DFT results

formula	case	theory	remark	result
a 6-atom Ni cluster on W(110)	lowest form found, unreacted with the surface	r2SCAN+rVV10	this method missed its lab check	cluster binding energy per atom vs. separated adatoms on the surface (positive = bound) 0.27 eV; adatom detachment energy (one atom, final state an isolated adatom) 0.40 eV; E_f/atom, referenced to the bulk metal -0.14 eV; Eb/n relative to isolated gas-phase atoms (positive = bound) 4.99 eV; dissociation energy into adsorbed 4-atom and 2-atom clusters 0.46 eV; dissociation energy into adsorbed 3-atom and 3-atom clusters 0.46 eV
2-atom Au cluster on CH3-terminated Si(111), with one CH3 per top-layer Si atom	lowest-energy structure found, unreacted with the surface	HSE06+D3(BJ)//r2SCAN+rVV10	the same calculation in r2SCAN+rVV10 missed its lab check; may include a change of the surface itself	cluster binding energy per atom vs. separated adatoms on the surface (positive = bound) 1.14 eV; adatom detachment energy (one atom, final state an isolated adatom) 2.28 eV; Eb/n relative to isolated gas-phase atoms (positive = bound) 1.45 eV
2-atom Pt cluster on the Ti(0001) surface	lowest-energy structure found, unreacted with the surface	r2SCAN+rVV10	this method missed its lab check; the slab's magnetism may be an artefact	cluster binding energy per atom vs. separated adatoms on the surface (positive = bound) 0.10 eV; adatom detachment energy (one atom, final state an isolated adatom) 0.21 eV; E_f/atom, referenced to the bulk metal -1.19 eV; Eb/n relative to isolated gas-phase atoms (positive = bound) 7.30 eV
Ti_6 cluster on the clean GaN(10-10) surface	lowest-energy structure found, unreacted with the surface	r2SCAN+rVV10	this method missed its lab check; a larger cell may hold a lower, longer shape; rests on an intact structure that is metastable against reacting with the surface	cluster binding energy per atom vs. separated adatoms on the surface (positive = bound) -0.02 eV; adatom detachment energy (one atom, final state an isolated adatom) 0.17 eV; E_f/atom, referenced to the bulk metal 0.50 eV; Eb/n relative to isolated gas-phase atoms (positive = bound) 4.37 eV; dissociation energy into adsorbed 4-atom and 2-atom clusters -0.42 eV; dissociation energy into adsorbed 3-atom and 3-atom clusters -0.69 eV